Computed values

- alpha-alumina (#167), vacancy-H pair (v(O)–Hᵢ), charge state +1, C2 symmetry: HSE06 at r2SCAN's lattice (remark: the H fills the vacancy) mean distance from H to 2 Al neighbours (for the defect's H) 1.911 Å
- aluminum nitride (AlN), vacancy-H pair (v(N)–Hᵢ), Cs-symmetric defect, net charge 0: r²SCAN mean distance from H to 2 Al neighbours (for the defect's H) 1.633 Å, net spin moment 0 μB